Calculated properties

Li2MnF5 (space group C2/c), neutral F vacancy (next to 2 Li and 2 Mn), 32-atom cell | r2SCAN (remark: doubtful) | net spin moment of the cell 0.416 μB | largest spin moment on one atom 3.991 μB
6H-Ba₃CaO₉Ru₂, bismuth replacing ruthenium (Bi(Ru)), 1 in every 4 substituted | PBEsol (remark: not the ground state) | net spin moment of the cell 7 μB | largest spin moment on one atom 1.500 μB
AsB₄P₃ (space group Amm2, No. 38), neutral boron monovacancy (V(B)) (next to 1 As and 3 P), 32-atom simulation cell | PBEsol (remark: doubtful) | net spin moment of the cell 0.436 μB | largest spin moment on one atom 0.042 μB
Cs2KRhCl6 (space group Fm-3m), neutral Cs vacancy, 40-atom cell | PBEsol | net spin moment of the cell 1 μB | largest spin moment on one atom 0.156 μB
CdHg3Se4 (space group Pmn21), P substituting for Se (site 1 of 3), 1 in 16 | r2SCAN (remark: doubtful) | net spin moment of the cell 0.234 μB | largest spin moment on one atom 0.035 μB
silicon(IV) oxide (space group P1, No. 1), neutral boron interstitial (Bᵢ), 24-atom simulation cell | TM | net spin moment of the cell 1 μB | largest spin moment on one atom 0.332 μB
MnB (space group I41/amd) | r2SCAN+rVV10 | net spin moment of the cell 35.1 μB | largest spin moment on one atom 2.334 μB
Ruddlesden–Popper O₁₀Sr₄Ti₃, gallium replacing titanium (Ga(Ti)) (site 2 of 2), dopant: Ga, 16.7% | GAM (remark: doubtful: the moment doesn't fit the electron count, so bands are partly filled on this k-mesh) | net spin moment of the cell 0.860 μB | largest spin moment on one atom 0.093 μB
BiOS₂Sb (space group P4/nmm, No. 129), phosphorus replacing sulfur (P(S)) (1-fold site), dopant: P, 12.5% | r2SCAN+D4 (remark: doubtful) | net spin moment of the cell 0.250 μB | largest spin moment on one atom 0.087 μB
Cd₅S₂Se₄Zn (space group P31m, No. 157), neutral sulfur-on-cadmium antisite (S(Cd)) (next to 1 S and 3 Se), 36-atom simulation cell | WC | net spin moment of the cell 2 μB | largest spin moment on one atom 0.842 μB
AsB₇P₄Sb₂ (space group Cm, No. 8), neutral antimony monovacancy (V(Sb)) (site 1 of 2), 28-atom simulation cell | r2SCAN+D3(BJ) | net spin moment of the cell 1 μB | largest spin moment on one atom 0.147 μB
Y2NCl3 (space group Pbcn), neutral Cl vacancy (3-fold site), 24-atom cell | r2SCAN | net spin moment of the cell 1 μB | largest spin moment on one atom 0.079 μB
O₆RhSmSr₃ (space group R-3c, No. 167), palladium replacing rhodium (Pd(Rh)), 1 in every 4 substituted | EV93 | net spin moment of the cell 21 μB | largest spin moment on one atom 5.088 μB
F₆Ni₃O₆Sb₄ (space group I-43m, No. 217), sulfur replacing oxygen (S(O)), 1 in every 12 substituted | r2SCAN+rVV10 (remark: not the ground state) | net spin moment of the cell 12 μB | largest spin moment on one atom 1.764 μB
Al₄As₆GaIn (space group Cm, No. 8), neutral arsenic monovacancy (V(As)) (site 1 of 6), 36-atom simulation cell | r2SCAN+D3(BJ)-ATM | net spin moment of the cell 1 μB | largest spin moment on one atom 0.183 μB
chalcopyrite-type CuN₂P, iron replacing copper (Fe(Cu)), 1 in every 8 substituted | PBEsol | net spin moment of the cell 3 μB | largest spin moment on one atom 2.425 μB